Computed values

RPBE predicts that a lone Ru adatom on the Au-alloyed W(110) surface, with Au in 25% of top-layer sites (remark: not checked against measurements; the adatom is metastable, as it's lower once it enters or rearranges the surface; the added element's arrangement is assumed) has an activation energy for adatom hopping along the easiest direction of 1.606 eV and an adatom–surface atom exchange barrier, E_ex of 0.782 eV.
RPBE predicts that a single Mo adatom on two layers of pseudomorphic Zn on Cu(111) (remark: not checked against measurements; the adatom is metastable, as it's lower once it enters or rearranges the surface; functionals disagree on its spin; the added element's arrangement is assumed) has an activation energy for adatom hopping along the easiest direction of 0.517 eV.
r2SCAN+rVV10 predicts that a lone Cu adatom on the Au-alloyed Mo(110) surface, with Au in 25% of top-layer sites (remark: not checked against measurements; the added element's arrangement is assumed) has an activation energy for adatom hopping along the easiest direction of 0.567 eV and an adatom–surface atom exchange barrier, E_ex of 0.497 eV.
RPBE predicts that one Mo atom coadsorbed with 0.25 monolayer of S on Ru(0001) (remark: not checked against measurements; the added element's arrangement is assumed) has an activation energy for adatom hopping along the easiest direction of 0.824 eV.